Computed values

When Fe2Pd9Bi intermetallic [I4/mmm, no. 139] (ordering with I4/mmm symmetry, 67% of pairs unlike) is calculated with SevenNet-l3i5 (machine-learned potential) (remark: not the ground state), the E_form is -0.11 eV atom⁻¹. When Ca2HfZr3Ir4 intermetallic [C222, no. 21] is calculated with TPSS (remark: doubtful: it includes the strain energy of another functional's geometry), the E_form is -0.62 eV atom⁻¹. We ran DFT-HSE06 on Al1 As1 In2 N2 [Cm, no. 8] (remark: doubtful: it includes the strain energy of another functional's geometry) and found that its E_form is -0.28 eV atom⁻¹. When NbPt4Se8Te2 [P3m1] is calculated with DFT (LDA) (remark: doubtful: it includes the strain energy of another functional's geometry), the E_form is -0.38 eV atom⁻¹. When magnesium cadmium selenide (MgCdSe2) [P-6m2, no. 187] is calculated with DFT (LDA), the E_form is -0.82 eV atom⁻¹. We ran DFT-r2SCAN on Ti6MnCo intermetallic [I4/mmm, no. 139] and found that its E_form is -0.09 eV atom⁻¹. We ran PET-OMat-S (machine-learned potential) on CsScMnBr6 [P312] and found that its E_form is -1.62 eV atom⁻¹. We ran DFT-PBEsol on Al1 Ga5 N2 Sb4 [P3m1, no. 156] and found that its E_form is 0.16 eV atom⁻¹. When V6AlSn intermetallic [Pm-3, no. 200] is calculated with MS-PBEl, the E_form is -0.13 eV atom⁻¹. When Hf3 Pt1 S2 Se6 [P2/m, no. 10] is calculated with optB88-vdW (remark: doubtful: it includes the strain energy of another functional's geometry), the E_form is -1.17 eV atom⁻¹. When zirconium hafnium silicide (ZrHfSi) [I4/mmm, no. 139] is calculated with DFT-PBEsol, the E_form is -0.72 eV atom⁻¹. When TaCo2 [Fd-3m] is calculated with PET-OMat-S (machine-learned potential), the E_form is -0.23 eV atom⁻¹. We ran DFT-PBEsol on TiCo5Ni4 [P4/mmm] and found that its E_form is 0.03 eV atom⁻¹. When IrMoO5 [Pmma] is calculated with DFT-PBEsol, the E_form is -1.37 eV atom⁻¹. When iron indium silicide (Fe6InSi) [P-6m2, no. 187] is calculated with DFT-PBEsol, the E_form is -0.04 eV atom⁻¹. When Cu2 Hg1 S1 Se3 Si1 [Cm, no. 8] is calculated with DFT-r2SCAN, the E_form is -0.39 eV atom⁻¹. When Sb2S2Se [R-3m] is calculated with PET-MAD-S 1.6+D3(BJ) (machine-learned potential), the E_form is -0.29 eV atom⁻¹. When copper sulfide (Cu2S3) [R-3m, no. 166] is calculated with PET-OMat-S (machine-learned potential) (remark: doubtful: it includes the strain energy of another functional's geometry), the E_form is 0.06 eV atom⁻¹. When Be1 Hg3 S3 Te1 [Amm2, no. 38] is calculated with BEEF-vdW, the E_form is -0.19 eV atom⁻¹. We ran DFT-PBEsol on CrRuFeAl [F-43m] and found that its E_form is -0.22 eV atom⁻¹. We ran rVV10 on Sr2Pd2Ag intermetallic [Immm, no. 71] (remark: doubtful: it includes the strain energy of another functional's geometry) and found that its E_form is -0.56 eV atom⁻¹. We ran MACE-MPA-0 (machine-learned potential) on As5 B2 Ga2 In1 [R3m, no. 160] and found that its E_form is 0.08 eV atom⁻¹. When Mn3 S3 Se2 Sn2 [R3m, no. 160] is calculated with DFT-r2SCAN (remark: doubtful: it includes the strain energy of another functional's geometry), the E_form is -0.61 eV atom⁻¹. When Ti3Co2Si3 [Cmcm] is calculated with PET-OMat-S (machine-learned potential), the E_form is -0.77 eV atom⁻¹. When Ca4PSe2Cl [I4/mmm] is calculated with SCAN+rVV10, the E_form is -2.12 eV atom⁻¹. When S4 Te2 Zr3 [C2/m, no. 12] is calculated with optB88-vdW, the E_form is -1.52 eV atom⁻¹. We ran DFT-PBEsol on CoNi2Cu5 intermetallic [C2/m, no. 12] and found that its E_form is 0.08 eV atom⁻¹. When LaH2Br [R-3m] is calculated with PBEsol+D3(BJ), the E_form is -1.33 eV atom⁻¹. When Fe2CoNi5 intermetallic [Pmmm, no. 47] is calculated with DFT-PBEsol, the E_form is -0.07 eV atom⁻¹. We ran PBEsol+D3 on Ga2 In2 Se3 Te3 [Cm, no. 8] (remark: doubtful: it includes the strain energy of another functional's geometry) and found that its E_form is -0.37 eV atom⁻¹. When magnesium tin selenide (MgSnSe2) [P4/mmm, no. 123] is calculated with DFT-HSE06 (remark: doubtful: it includes the strain energy of another functional's geometry), the E_form is -0.81 eV atom⁻¹. When sodium lithium vanadium sulfide (NaLiV2S4) [P-3m1, no. 164] is calculated with PET-OMAD-S (machine-learned potential), the E_form is -1.21 eV atom⁻¹.